Simulation summary

| crystal | space group | system | experiment | method | remark | result |
|---|---|---|---|---|---|---|
| MgCuZn | Imma | Cd substituting for Mg, 25% Cd | - | PBE | - | density of states within about 0.4 eV of the Fermi energy 0.230 states/eV per atom |
| L11 NiCu (10-10) surface | - | 5.0 Å thick film | - | PW91 | - | density of states within about 0.2 eV of the Fermi energy 1.045 states/eV per atom; spin polarisation near the Fermi level -55.56 %; maximum site-projected spin moment 0.648 μB |
| MgV2O6 | C2/m, No. 12 | neutral antisite Mg on the vanadium sublattice, 27-atom cell, chemical potentials of the pure elements | - | SCAN | doubtful: it includes the strain energy of another functional's geometry | formation energy E_f 4.96 eV |
| NaBiS2 | I4_1/amd, No. 141 | - | - | LDA | - | heat of formation -0.83 eV per atom |
| Ga5AlP3As3 | Pm | - | - | PET-MAD-S 1.6 (machine-learned potential) | - | heat of formation -0.50 eV per atom |
| AlHfN2F (11-20) surface | P-6m2, No. 187 | 6.6 Å thick film | - | PBE0@PBE | - | calculated bandgap 1.93 eV |
| Zn5CdW2N8 | P1 | - | - | PBEsol | - | average electron effective mass 0.77 m_e |
| VMoC | I-4m2, No. 119 | - | - | LDA | - | density of states within about 0.2 eV of the Fermi energy 0.698 states/eV per atom |
| TiTa2Co9 | P3m1, No. 156 | substitutional Ru on the Co site (site 1 of 5), with 11.1% ruthenium | - | r2SCAN+rVV10 | - | density of states within about 0.4 eV of the Fermi energy 1.162 states/eV per atom; spin polarisation near the Fermi level -27.97 %; total spin moment per cell 10.61 μB; maximum site-projected spin moment 1.891 μB |
| ScInGa2O6 | P-3m1 | (10-10) surface, 5.7 Å film | - | PBEsol | - | surface energy per unit area 0.88 J/m2 |
| YSc2InN4 | I-4m2, No. 119 | - | - | r2SCAN | - | volume 12.6 Å^3/atom |
| Y2GeI2 | R-3m, No. 166 | sheet, 3-layer slab | - | PBE+D3(BJ) | - | average nearest-neighbor distance 2.979 Å; geometric thickness (center to center of the outermost atoms) 28.05 Å; average layer-to-layer distance 10.47 Å |
| tetragonal ZrAl3 (100) surface | - | 6.0 Å thick film | - | EAM (force field) | - | surface energy per unit area 1.03 J/m2 |
| HfTiGeSi3 (100) surface | C2, No. 5 | 8.6 Å thick film | - | LDA | - | average nearest-neighbor distance 2.518 Å; slab thickness between the outermost nuclei 6.670 Å; minimum interatomic distance 2.419 Å |
| Ca2N (11-20) surface | R-3m, No. 166 | 3.6 Å thick film | - | r2SCAN | - | average nearest-neighbor distance 2.200 Å; slab thickness between the outermost nuclei 1.889 Å; minimum interatomic distance 2.200 Å |
| Ga3Al2PSb2As2 | Cm, No. 8 | - | - | r2SCAN | doubtful: it includes the strain energy of another functional's geometry | alloy formation enthalpy from the Cm parent compounds Ga3Al2PAs4 and Ga3Al2PSb4 15.58 meV atom⁻¹ |
| zinc-blende CdTe (110) surface | - | 11.3 Å thick film | - | LDA | - | surface energy per unit area 0.36 J/m2 |
| wurtzite MgTe (11-20) surface | - | 11.4 Å thick film | - | HSE06 | - | electron affinity χ 2.97 eV |
| ordered Hf0.5Zr0.5O2 | I4_1/a, No. 88 | substitutional Ta on the Hf site, 1/4 substitution | - | PBEsol | - | lattice parameter a 5.051 Å; cell length c 10.28 Å; ⟨d⟩ from the doped site to its 4 NNs 1.998 Å; volume change per atom -0.168 % |
| pyrite-type PdSe2 | - | neutral vacancy on the Se sublattice, Pd-rich environment, 24 atoms per supercell | - | revPBE | doubtful: it includes the strain energy of another functional's geometry | formation energy E_f 0.38 eV |
| InGa5Al2P6Sb2 | Fmm2, No. 42 | - | - | PBEsol | - | heat of formation -0.31 eV per atom |
| YAlO3 | R32 | neutral Y vacancy, 40-atom cell | - | PBE | - | avg. 1NN radial relaxation around the defect (+ outward, − inward) 0.185 Å; maximum host-atom displacement Δr_max 0.767 Å |
| rhombohedral B4C | - | substitutional N on the C site (2-fold site), 1/12 substitution | undoped B4C (icosahedral, R-3m): band gap 2.0 eV | HSE06 | - | calculated widest gap in the density of states around EF 1.274 eV; calculated energy gap between occupied and unoccupied states 0.000 eV; total spin moment per cell 1 μB; maximum site-projected spin moment 0.596 μB |
| LaSi2NbO8 (100) surface | I-4m2, No. 119 | 10.3 Å thick film | - | HSEsol | - | calculated direct gap Eg,dir 3.918 eV |
| LaB2O4Br | P-1, No. 2 | - | - | PBEsol | - | hole eff. mass (directional harmonic avg.) 1.530 m_e |
| Sc2Pt3Si2 | - | (010) film, about 9 Å thick, with zirconium in place of the outermost scandium | - | PBE | - | density of states within about 0.2 eV of the Fermi energy 0.355 states/eV per atom |
| Al3PAs2 (11-20) surface | P3m1, No. 156 | 9.9 Å thick film | - | PBE | - | electron affinity χ 4.55 eV |
| HfO2 | P21212 | - | HfO2 (phase not stated): density 10.2 g/cm³ | PBEsol | - | lattice parameter a 5.118 Å; unit-cell edge length b 5.142 Å; cell length c 4.895 Å; crystal density 10.86 g/cm3; average nearest-neighbor distance 2.053 Å; minimum interatomic distance 2.004 Å |
| monoclinic GaAlO3 (100) surface | - | 11.7 Å thick film | - | PET-MAD-S 1.6 (machine-learned potential) | - | surface energy per unit area 0.83 J/m2 |
| TaMoS4 | P-6m2, No. 187 | substitutional P on the S site (next to 3 Mo), 1/36 substitution | - | LDA | - | density of states within about 0.4 eV of the Fermi energy 0.379 states/eV per atom |
| B2 LuAu | Pm-3m, No. 221 | - | - | WC | - | density of states within about 0.2 eV of the Fermi energy 0.491 states/eV per atom; mean magnitude of the group velocity on the Fermi surface 7.061 10⁵ m/s |
| TaP | P-6m2, No. 187 | substitutional Hf on the Ta site, -1.2% (0001) epitaxial strain, dopant fraction 1/18 | - | PBE | - | ΔE_sub -0.14 eV |